Simulation summary

## Ni5Pt6Ga (space group Immm)
r2SCAN with spin–orbit coupling results
MAE/V: 1.99 MJ/m³
E_MAE: 0.40 meV per magnetic atom
anisotropy field: 11 T
magnetic hardness parameter: 3.54
theoretical (BH)_max: 40 kJ/m³

## Nb2PtAl (space group P4/mmm)
r2SCAN results
V_zz at the Pt nucleus: -20.7 ×10²¹ V/m²
quadrupole asymmetry parameter for platinum: 0.00

## Ba3In2O6 (space group I4/mmm), point defect Cl_O, site 4e at 0 0 0.3, in the growth that favours it most
r2SCAN with HSE06 band edges results
remark: further charges may be stable
formation energy at the VBM for charge state +1: -0.55 eV
formation energy at the VBM for charge state 0: 1.54 eV

## WTe2 (space group P-6m2), holes
r2SCAN with spin–orbit coupling results
remark: The undoped crystal's own electrons and holes change the coefficient by 10 μV/K or more up to 10¹⁹ per cm³ at 900 K, and the second set's often at heavier doping and lower temperature too. Those values hang on the gap, and on giving electrons and holes the same relaxation time. r2SCAN usually makes a gap too narrow
peak relaxation-time-normalized power factor at 300 K: 5.8 ×10¹⁰ W/(m K² s)
peak relaxation-time-normalized power factor at 600 K: 13 ×10¹⁰ W/(m K² s)
peak relaxation-time-normalized power factor at 900 K: 22 ×10¹⁰ W/(m K² s)

## Cs2BaNpO6 (space group Fm-3m)
HSE06 results
maximum absolute local magnetic moment on O (atomic-sphere integration): 0.16 μB

## Ca4SbAsO (space group I4mm)
r2SCAN with spin–orbit coupling results
Seebeck coefficient at zero doping and 600 K with 1/τ(E) ∝ DOS(E): -696 uV/K

## TiCoPd2 (space group P4/mmm)
r2SCAN with spin–orbit coupling results
orbital magnetic moment of titanium with spins along c: -0.017 μB
orbital moment of Pd for a-axis magnetisation: 0.008 μB

## RuIrZn6 (space group Pmm2)
r2SCAN results
magnitude of C_Q(Ir): 117 MHz
max. NQR freq. (Ir): 59.1 MHz

## baddeleyite-type HfO2, point defect Ho_Hf, in the growth that favours it most
r2SCAN with HSE06 band edges results
midgap formation energy: -0.25 eV

## Zn2Sn2Sb3P (space group C2)
HSE06 with spin–orbit coupling results
Seebeck coefficient at zero doping and 300 K with 1/τ(E) ∝ DOS(E): -265 uV/K

## Cr2S2BrCl (space group Pmm2)
r2SCAN+rVV10 results
stiffness constant D in the magnon dispersion E = Dq²: 43 meV Å²
exchange stiffness A: 0.82 pJ/m

## Hf2Pd3Au3 (space group R32)
r2SCAN results
V_zz at the Hf nucleus: 0.85 ×10²¹ V/m²
quadrupole asymmetry parameter for hafnium: 0.00
magnitude of C_Q(Hf): 69.1 MHz
max. NQR freq. (Hf): 14.8 MHz